Calculated properties

formula  symmetry  case  method  result
Ba12La8Ti7SnNb8O60  P3m1  -  HSE06  calculated SOC-corrected band gap 4.11 eV
AlLaLi  Pnma  -  r²SCAN  ρ_calc 3.94 g/cm3; E_coh per atom 3.24 eV per atom; D(EF) 0.874 per eV per atom
YZnAsO  P4/nmm  (102) surface  band alignment (HSE06, as a correction to r2SCAN+rVV10)  height of the HSE06 conduction band edge above the water reduction level at pH 7 1.48 eV; OER driving force of photogenerated holes at pH 7 from HSE06 -0.87 eV; limiting overpotential available for splitting neutral water on the most stable crystal face at the HSE06 level -0.87 eV
CGaTi₃  Pm3̄m  (110) slab  r²SCAN  workfunction 2.6 eV
BLaPdPt₃  P6/mmm  -  r²SCAN  volume per atom 17 A^3/atom
Mg₇Tm  Cmcm  -  r²SCAN  bulk elastic modulus 42 GPa
chalcopyrite AgAlS₂  -  neutral Ag vacancy  r2SCAN+rVV10  net magnetic moment of the vacancy supercell relative to the pristine supercell 0.00 μB
La16FePd31B32C16  I-42m  -  PBEsol  E_f -0.5 eV per atom